First-principles data

## TaWCo₄ [Cmmm, orthorhombic]
AM05+SOC results
magnetic moment: 0.32 μB/atom

## DyAg₃Ga₂ [P6/mmm, hexagonal], in the unit cell of DyCu₃Ga₂
r2SCAN meta-GGA results
magnetic moment: 0.81 μB/atom